Computed values

| Crystal | Space group | System | Method | Mean atomic volume [Å3/atom] |
|---|---|---|---|---|
| O₆Pb₂TiZr | P4mm | biaxial ε_∥ = +1%, (001) plane | DFT-LDA | 13.1 |
| K2NaMnF6 | I4/mmm | - | PBE+U | 15.2 |